First-principles data

[r²SCAN] Sr2RhAu3Ga4 (P-4m2): heat of formation = -0.65 eV atom⁻¹
[r²SCAN] Ra3SiO5 (I4/mcm): heat of formation = -3.02 eV atom⁻¹
[r²SCAN] Zr-Rh-Pd compound ZrRhPd2 (P4/mmm): heat of formation = -0.79 eV atom⁻¹
[r²SCAN] Mg8AuGa2 (C2/m): heat of formation = -0.21 eV atom⁻¹
[r²SCAN] sodium silver aluminum arsenide Na2AgAlAs2 (Ibam): heat of formation = -0.55 eV atom⁻¹
[r²SCAN] zirconium tin silicide Zr5SnSi2 (I4/mcm): heat of formation = -0.80 eV atom⁻¹
[r2SCAN+rVV10] Ba2Br3Cl (Pn-3m): heat of formation = -2.64 eV atom⁻¹
[r²SCAN] FrAu (Pm-3m): heat of formation = -0.30 eV atom⁻¹
[r²SCAN] palladium gold antimonide Pd3AuSb8 (R-3): heat of formation = -0.28 eV atom⁻¹
[r²SCAN] Sc2PdGa (P4/mmm): heat of formation = -0.79 eV atom⁻¹
[r²SCAN] Y-Sc-Ir compound Y3ScIr8 (R3m): heat of formation = -0.85 eV atom⁻¹
[r²SCAN] titanium rhodium germanide TiRh3Ge2 (P6_3/mmc): heat of formation = -0.69 eV atom⁻¹
[r2SCAN+U+rVV10] Rb4FeSbCl12 (P4/mmm): heat of formation = -1.60 eV atom⁻¹
[r2SCAN+rVV10] In2AlSbSe6 (C2/c): heat of formation = -0.58 eV atom⁻¹
[r2SCAN+rVV10] C11H14N2O6S (P2_1): heat of formation = -0.41 eV atom⁻¹
[r²SCAN] sodium rhenium nitride Na2ReN3 (Cmc2_1): heat of formation = -0.41 eV atom⁻¹